Calculated properties

| compound | symmetry | method | electronic density of states near the Fermi level (within about 0.2 eV) [states/eV per atom] | spin polarization P close to the Fermi level [%] | largest on-site spin moment [Bohr magnetons] |
|---|---|---|---|---|---|
| PrAuPb | P63mc | HSEsol | 0.104 | 66.32 | 2.017 |